DFT results

compound  case  functional  remark  result
oxidative addition Mo(CH2CHCHCH2)2(g) + NH3(g) → MoH(CH2CHCHCH2)2(NH2)(g)  -  transition-state theory with Eckart tunneling on PBE0-D3(BJ)//ωB97X-D3(BJ)  the same calculation in ωB97M-V missed its lab check on rates; needs a change of spin, so may be far slower; another path, which needs no crossing of spins, may set the rate; may be far slower at low pressure  base-10 logarithm of the bimolecular rate constant in cm³ molecule⁻¹ s⁻¹ for the singlet path at 100 °C in the high-pressure limit -17.2; base-10 logarithm of the bimolecular rate constant in cm³ molecule⁻¹ s⁻¹ for the singlet path at 200 °C in the high-pressure limit -16.8; base-10 logarithm of the bimolecular rate constant in cm³ molecule⁻¹ s⁻¹ for the singlet path at 300 °C in the high-pressure limit -16.5; base-10 logarithm of the bimolecular rate constant in cm³ molecule⁻¹ s⁻¹ for the singlet path at 400 °C in the high-pressure limit -16.2
OH-functionalized amorphous InGaZnO4 (6.9 groups/nm²)  reaction O-H* + Sn(tBu)(NMe2)3 → O-Sn(tBu)(NMe2)2* + HNMe2 (first ligand exchange), cell area 1.16 nm²  HSE06-D3(BJ)//r²SCAN+rVV10  r2SCAN+rVV10 missed its lab check on barriers; a barrierless path may exist; one patch of a glass that a learned potential made  forward barrier from the adsorbed state 0.36 eV; E(TS) − E(separated reactants) -1.41 eV; Ea,rev (from adsorbed products) 0.82 eV; maximum rise in energy from any state to a later one on the full reaction and desorption profile 0.61 eV
amorphous phase of In-Ga-Zn-O with 10:1:1 cation stoichiometry  O atom (bonded to 3 In and 1 Zn at 2.04 to 2.28 Å), pristine, quenched model 5  DFT (r2SCAN)  such values missed their lab check; a learned potential made the glass  ¹⁷O quadrupole coupling constant (C_Q) 3.45 MHz; electric field gradient asymmetry parameter 0.26
α-Al2O3  substitutional carbon on the oxygen site adjacent to substitutional gallium on the aluminum site (C_{O}–Ga_{Al}), charge -1, spin 1/2, about C1 symmetry, nucleus: Al with 5 O at 1.85 to 2.10 Å and 1 C at 1.98 Å, 1.98 Å from the atom with the most spin  PBEsol on HSE06 geometries  the isotropic part lacks core polarization  a_iso(²⁷Al) 43.7 MHz; axial part b of the aluminum-27 hyperfine interaction (A∥ = A_iso + 2b) 5.45 MHz
F adatom on Os(0001)  -  DFT (PBEsol)  not checked against measurements  adatom adsorption energy, E_ads = E(slab+atom) − E(slab) − E(atom) -4.241 eV
amorphous indium-gallium oxide (1:1 In:Ga)  O atom (bonded to 2 In and 1 Ga; 3.83 Å from the defect) at interstitial H (charge -1; as a hydroxyl; nearest metals Ga at 2.3 Å, Ga at 2.6 Å, In at 2.6 Å, Ga at 2.7 Å and In at 2.7 Å)  DFT (r2SCAN)  such values missed their lab check; a learned potential made the glass; metals trap two of the electrons, and in HSE06 such forms are almost never as stable as charge +1; includes a lasting rearrangement of the glass  ¹⁷O quadrupole coupling constant (C_Q) 5.23 MHz; electric field gradient asymmetry parameter 0.45
(2×1)-reconstructed Ge(100) surface with one Ge–OH and one Ge–H per dimer, all Ge–OH on the same side of the row  Cl atom (in ClH2Si; bonded to Si; accepting an H bond from O) of the adsorbed product of the step O-H* + SiH2Cl2 → O-SiH2Cl* + HCl, at a coverage of 0.78/nm²  PBEsol ΔSCF on r²SCAN+rVV10 geometries  not checked against measurements; the product may have lower forms  ΔBE(Cl 2p3/2) vs. Cl bonded to Si in SiH2Cl2(g) -1.92 eV
Si28B6P4O75 glass (a borophosphosilicate with Si, B and P in the atomic proportions 14:3:2)  reaction P=O + HCl → P(Cl)-OH of one molecule with one P=O bond, at one 1.45 Å bond picked for a low transition state, with the attacked P bonded to 4 O, and the double bond's O to 1 P, in the product  r²SCAN+rVV10  the glass is a bond-switching model  q_Bader(attacked P) 3.61 e; Bader net atomic charge q(O) of the double-bond oxygen -1.40 e; net Bader charge on the reacting molecule's Cl -0.59 e; Bader charge on the transferred H atom 0.66 e
an NbOI2-type monolayer of TaOF2  relaxed from a polar start  DFT-LDA  not checked against measurements; rough, as the gap is nearly or fully closed; it has no polar well  VB edge position relative to E_vac on the upper side -5.744 eV; EC − E_vac,top -5.649 eV
ZrSiO4 in the amorphous state  one N2 molecule, at one cell's bottleneck, in a ring of 3 Zr, 4 Si and 7 O atoms, centred 1.59 Å from the nearest atom of the undisturbed glass, closest contact N to O 2.41 Å  r²SCAN+rVV10  not checked against measurements; a learned potential made the glass  ETS − E_gas for permeation (TS: highest point of the easiest path through the glass, gas: free-gas reference state) 2.57 eV; diffusion energy barrier ΔE_diff (top of the easiest pathway through the glass, with the lowest-energy site as zero) 2.76 eV; zero-point energy correction to the permeation barrier 0.06 eV
GaN(0001) with a mixed termination of 75% Ga–OH and 25% Ga–H2O  etch step *Ga + *OH + HF(g) + HF(g) → *Ga-F + HF(g) + H2O(g) (HF turning OH into H2O, with a second HF as the proton's relay), 1.05 nm² supercell  rev-vdW-DF2//r²SCAN+rVV10  not checked against measurements; the polar slab has an unscreened field; the surface is metastable, as it has a lower form  reaction energy from the separated reactants to the separated products -0.26 eV; reaction energy from the separated reactants to the separated products, at the best site found -0.33 eV; ΔE from separated reactants to adsorbed products, prior to desorption -1.10 eV; energy required to desorb both product molecules into the gas phase 0.84 eV
amorphous gallium-zinc oxide (5:1 Ga:Zn)  Ga atom (bonded to 4 O; 3.11 Å from the defect) at interstitial H (charge -1; as a hydroxyl; nearest metals Ga at 2.3 Å, Zn at 2.4 Å, Ga at 2.6 Å, Ga at 3.1 Å and Zn at 3.2 Å)  LAK on r²SCAN geometries  such values missed their lab check; a learned potential made the glass; metals trap two of the electrons  ⁷¹Ga QCC (C_Q) 12.7 MHz